{"compound": "RbSmO₂(0001)/TiO₂(100) [P4₂/mnm], fit 2", "method": "r2SCAN+rVV10 with HSE06 band edges", "remark": "4f levels left out", "VBM of RbSmO₂ relative to TiO₂ [eV]": 2.44, "CBM of RbSmO₂ relative to TiO₂ [eV]": 3.95}
{"compound": "Cu₂CdSnS₄(001)/BaH₂(100)", "method": "r2SCAN+rVV10 with HSE06 band edges", "VBM of Cu₂CdSnS₄ relative to BaH₂ [eV]": 0.984, "CBM of Cu₂CdSnS₄ relative to BaH₂ [eV]": -1.83}
{"compound": "C2/m In2Si2O7(110) on P63/mmc LaSeF(10-10)", "method": "r2SCAN+rVV10 with HSE06 band edges", "VBM of In₂Si₂O₇ relative to LaSeF [eV]": -2.27, "CBM of In₂Si₂O₇ relative to LaSeF [eV]": 0.0626}
{"compound": "P63/mmc Li3As(0001) on Fd-3m Si(110), fit 2", "method": "r2SCAN+rVV10 with HSE06 band edges", "VBM of Li₃As relative to Si [eV]": -0.231, "CBM of Li₃As relative to Si [eV]": -0.265}
{"compound": "R-3c ScBO3(10-11) on Cmc21 Si2N2O(110)", "method": "r2SCAN+rVV10 with HSE06 band edges", "VBM of ScBO₃ relative to Si₂N₂O [eV]": -1.37, "CBM of ScBO₃ relative to Si₂N₂O [eV]": -1.70}
{"compound": "Na₂Te(110)/HfSiO₄(110)", "method": "r2SCAN+rVV10 with HSE06 band edges", "VBM of Na₂Te relative to HfSiO₄ [eV]": 3.41, "CBM of Na₂Te relative to HfSiO₄ [eV]": -1.16}
{"compound": "SrCuAs(0001)/WSe₂(0001)", "method": "r2SCAN+rVV10 with HSE06 band edges", "VBM of SrCuAs relative to WSe₂ [eV]": 1.39, "CBM of SrCuAs relative to WSe₂ [eV]": 0.499}
{"compound": "Cmcm Ta3N5(001) on R-3 CaSnF6(01-12)", "method": "r2SCAN+rVV10 with HSE06 band edges", "VBM of Ta₃N₅ relative to CaSnF₆ [eV]": 5.89, "CBM of Ta₃N₅ relative to CaSnF₆ [eV]": 0.156}